| Formula | System | Theory | Remark | Result |
|---|---|---|---|---|
| bare Ru(10-10) | reaction Ru(EtCp)2 → C14H17Ru* + H* (by C-H scission; Ru(EtCp)2 = bis(ethylcyclopentadienyl)ruthenium) at a full inhibitor layer of (dimethylamino)trimethylsilane (bound by SiMe3(NMe2) → SiC5H14N* + ½ H2; 2.2 per nm²), 0.92 nm² cell, gas at 10 Pa | transition-state theory on rev-vdW-DF2//r2SCAN+rVV10 | not checked against measurements; assumes that the H is carried off; its electronic state is in doubt; r2SCAN+rVV10's magnetism here may be an artefact; with estimated vibrations | log10(net TOF / s⁻¹) at 150 °C, without competing reactions 3.2; log10(net TOF / s⁻¹) at 250 °C, without competing reactions 2.5; log10(net TOF / s⁻¹) at 350 °C, without competing reactions 2.0 |
| clean TiN(100) | MoCl5 adsorbed on a full inhibitor layer of butylsilane (bound by SiH3(nBu) → SiC4H11* + ½ H2; 5.6 per nm²), less one molecule per cell,, simulation cell cross-section 1.78 nm² | r2SCAN+rVV10 | the adsorbed precursor is ionized, so this holds only at about one per cell | smallest separation between an Cl atom of the molecule and an H atom of an inhibitor 2.70 angstrom; height of the precursor Mo atom above the topmost heavy atom of the undisturbed layer 1.2 angstrom; Q_Bader(adsorbate) -0.54 e |